DFT results

Formula	Space group	Theory	Result	observed
MoCr3Ga2C2	P3m1	r2SCAN meta-GGA	field gradient Vzz (Mo) -0.23 ×10²¹ V/m²; field gradient's asymmetry (Mo) 0.00; quadrupole coupling size (Mo) 0.120 MHz; highest NQR line (Mo) 0.036 MHz	-
tetragonal LaOCl	P4/nmm	r2SCAN meta-GGA	shear modulus 37.4 GPa; Young's modulus 96.5 GPa; Poisson ratio 0.29; density 5.36 g/cm³; hydrostatic bulk modulus 75.1 GPa; universal anisotropy index 0.48	density = 5.41 g/cm³